DFT results

Al2In3GaN6 in Cm; PBEsol+D3 (remark: doubtful: it includes the strain energy of another functional's geometry); energy of mixing from Al5GaN6 and In5GaN6 in the P31m structure: 20.62 meV/atom